Simulation summary

## amorphous Ru30W45C25, melt-quenched
GGA-PBEsol results
remark: a learned potential made the glass
typical nearest-neighbour C–C separation: 2.98 angstrom
typical C–Ru distance (closest Ru to each C): 2.07 angstrom
typical C–W distance (closest W to each C): 2.08 angstrom
typical nearest-neighbour Ru–Ru separation: 2.65 angstrom
typical Ru–W distance (closest W to each Ru): 2.57 angstrom
typical nearest-neighbour W–W separation: 2.72 angstrom